Simulation summary

Formula, Space group, System, Functional, Remark, Result
Be2BPN4, C2221, -, r2SCAN, -, mass density 3.20 g/cm³; ΔE vs. competing phases 85 meV atom⁻¹; atomization energy per atom 5.66 eV/atom
trigonal Mo1 S1 Se1(0001) surface, P-3m1, -, r2SCAN+rVV10, -, surface energy 0.19 J/m2
monoclinic Mg1 Na6 O16 S4, C2, -, G0W0 from r2SCAN, -, calculated E_g (G0W0) 9.46 eV
MnCoNi3Pt4, Cm, (001) surface, r2SCAN, -, surface energy 1.43 J/m2
CrSn6Ge6Te13, P1, (11-1) surface, PBEsol, -, surface energy 0.39 J/m2
cubic Ba3 Bi1 I3, I4132, -, r2SCAN+rVV10, -, incompressibility 15 GPa
orthorhombic Au1 Gd1 O3(111) surface, Pbcm, -, r2SCAN, -, surface energy 1.02 J/m2
HfMo2In2C2, P63/mmc, -, r2SCAN, the magnetic order is undecided, largest atom-resolved magnetic moment 0.08 μB; saturation magnetic polarisation J_s 0.02 T; modulus of the electron spin polarization P(E_F) 11 %; min(E_non-FM) − E_FM 1 meV per magnetic atom
monoclinic Co1 Ni3 Te8, C2/m, -, r2SCAN, -, shear modulus G 18 GPa; modulus of elasticity 48 GPa
Zr2(CN2)N2, Immm, -, r2SCAN, -, mass density 3.93 g/cm³; atomization energy per atom 6.70 eV/atom
monoclinic As1 Rh1 Se1, P21, neutral As monovacancy (V_{As}), r2SCAN+rVV10, -, total magnetic moment change ΔM upon vacancy formation 1 μB
trigonal Ge1 Na2 O3(10-10) surface, P31, -, r2SCAN, -, surface energy 0.59 J/m2